First-principles data

formula  space group  case  method  remark  result
Cs2GeBr4ClI  #107  -  PET-OMat-S (machine-learned potential)  -  ΔEf -1.27 eV/atom
CaPdGa2Si  C2  -  r2SCAN  -  a 5.830 angstrom; length of lattice vector c 4.083 angstrom; theoretical density 5.734 g/cm³; mean distance to the closest neighbouring atom 2.595 angstrom; average bond length from Ca to its 16 closest atoms 3.268 angstrom
CaC12  #191  2D sheet, 1 monolayer  r²SCAN+D3(BJ)  -  energy of cleavage 0.42 J/m2
Ge4SiC  #119  neutral Si(Ge) (next to 2 Ge and 2 Si), 30-atom host supercell  r2SCAN  -  density of electronic states g(E) within roughly 0.4 eV on either side of the Fermi level 0.062 states/eV per atom
Nb2Ta4C3  #157  neutral Nb(i), 27-atom host supercell  r2SCAN  -  maximum host-atom displacement Δr_max 2.180 angstrom
CoTi2(1 0 0) slab  #140  t_film = 5.8 Å  HSE06  -  electron work function 2.93 eV
barium telluride  #221  -  r2SCAN  -  calculated band gap 1.19 eV
Pt3Ir(1 0 0) slab  #129  t_film = 6.9 Å  HSE06  -  electron work function 4.99 eV
ordered inverse spinel magnesium orthotitanate  -  Fe(Ti), 1 of 4 replaced  HLE16  -  total spin magnetic moment of the cell 4 μB; largest local spin magnetic moment μ_spin 3.584 μB
tungsten  -  Li(W), 1 of 32 replaced  r²SCAN+SOC  -  substitution energy E_sub 1.60 eV
Pd3Pt4Ru  #139  -  r²SCAN+SOC  -  density of electronic states g(E) within roughly 0.2 eV on either side of the Fermi level 1.410 states/eV per atom
Bi2UO6(11-20) slab  #164  t_film = 3.9 Å  PBEsol+U  -  EA 3.48 eV
Sn4InSr(0 1 0) slab  #71  t_film = 14.0 Å  MS-PBEl  -  density of electronic states g(E) within roughly 0.2 eV on either side of the Fermi level 0.444 states/eV per atom
BiSr2I  #166  -  PBEsol  -  mh* (harmonic average over directions) 0.330 m_e; GH 13.37 GPa; VRH-averaged elastic modulus E 33.57 GPa; C11 44.86 GPa; C12 14.97 GPa
ZnAu2MgBa  #5  -  SG4  -  density of electronic states g(E) within roughly 0.4 eV on either side of the Fermi level 0.465 states/eV per atom
AlIn6As6Sb  #8  Sn(As) (site 2 of 6), 1 of 18 replaced  HSE06  -  calculated HOMO-LUMO energy gap ΔEHL 0.000 eV
magnesium boron nitride  #194  Se(Mg) (3-fold site), 1 of 24 replaced  HSE06  -  calculated max. energy gap near EF 1.280 eV; calculated HOMO-LUMO energy gap ΔEHL 1.280 eV
SnGaAg14  #38  -  r2SCAN  -  a 9.437 angstrom; b-axis lattice constant 5.852 angstrom; length of lattice vector c 10.22 angstrom
InTlCu2S4  #82  Sn(Tl), 1 of 4 replaced  PBEsol+D3(BJ)  doubtful: it includes the strain energy of another functional's geometry  substitution energy E_sub -0.06 eV
fergusonite yttrium niobate  -  Ga(Nb), 1 of 4 replaced  LDA  doubtful: it includes the strain energy of another functional's geometry  substitution energy E_sub 8.70 eV
Cd4SSe3  Amm2  neutral Se-on-S antisite, 32-atom cell, from the pure elements  r2SCAN  -  defect formation energy 0.08 eV
ZnCd4Se5  #82  -  PBEsol  -  effective mass of electrons 0.06 m_e
InSc2Mg  #63  Zn(In), 1 of 12 replaced  HSE06  -  substitution energy E_sub 0.63 eV
GaRhLa  #129  neutral Rh(La), 24-atom cell, μi = μi(pure element)  HSE06  doubtful: it includes the strain energy of another functional's geometry  defect formation energy 2.36 eV